With ωB97X-D3(BJ), we obtain for gaseous NiF(iPr-amd)⁺ (quartet, cation of: (N,N'-diisopropylacetamidinato)fluoronickel) (remark: a ground state's spin is unsure) a distance between the nickel and fluorine atoms of 1.727 Å, a centre-to-ligand Ni–N distance of 1.993 Å, a smallest angle subtended at nickel by its fluorine and nitrogen neighbours of 135 deg, a widest F–Ni–N angle of 141 deg and a bond angle ∠(N–Ni–N) of 65 deg.